First-principles data

GGA-PBEsol predicts that La2Ag4PbGa (R-3m) has a density of states N(E) averaged over approximately E_F ± 0.2 eV of 0.289 states/eV per atom.